r2SCAN-D4//ωB97X-D3(BJ) predicts that the gas-phase dissociative electron attachment e⁻ + n-C5H12 → CH3CH2CH2CH2CH2⁻ + H (parent molecule: pentane) (remark: not checked against measurements) has an Eth (thermochemical, 0 K) of 4.27 eV.

PBE0-D3(BJ)//ωB97X-D3(BJ) gives the gas-phase dissociative electron attachment e⁻ + MoBr3 → MoBr2⁻ + Br (remark: not checked against measurements) an Eth (thermochemical, 0 K) of 0.74 eV.

PBE0-D3(BJ)//ωB97X-D3(BJ) gives the gas-phase dissociative ionization e⁻ + IrCp(CO)(PF3) → IrCp(PF3) + CO⁺ + 2 e⁻ (remark: not checked against measurements; a ground state's spin is unsure) an Eth (thermochemical, 0 K) of 17.18 eV.

r2SCAN-D4//ωB97X-D3(BJ) gives the gas-phase ion-pair formation e⁻ + LaEtCl2 → LaCl2⁺ + C2H5⁻ + e⁻ (remark: not checked against measurements) an Eth (thermochemical, 0 K) of 8.87 eV.